Computed values

Crystal & System & Functional & Remark & Result \\
\hline
CO$_{2}$ on unpassivated, bare Ti(0001) & adsorbed without dissociation, 0.84/nm² & r2SCAN+rVV10 & the slab's magnetism is unchecked; the slab's magnetism is probably much exaggerated & shortest bond length between an O atom of the adsorbate and an Ti atom of the surface 2.11 Å; shortest bond length between an C atom of the adsorbate and an Ti atom of the surface 2.08 Å; largest change in C-O bond length on adsorption 0.224 Å \\
SiI$_{2}$OCH(CH$_{3}$)$_{2}$(ads) on the mixed Si–Ti termination of C54-TiSi$_{2}$(131) (unit cell edges a < b < c) & - & rev-vdW-DF2 & some starts fell apart, so it may be short-lived & closest O(ads)–Ti(surf) contact 2.11 Å; closest Si(ads)–Ti(surf) contact 2.56 Å; closest I(ads)–Ti(surf) contact 2.81 Å; r(C–C) within the adsorbate 1.51 Å; C-O bond length of the adsorbed species 1.50 Å; O-Si bond length of the adsorbed species 1.75 Å \\